r²SCAN run on K₂RbPS₄ [No. 121] finished: m_e* = 0.82 m0
MS-B86bl run on Li-Y-Au-Al compound LiYAuAl [No. 216] (remark: doubtful: the gap is so narrow that the bands may be inverted) finished: m_e* = 0.51 m0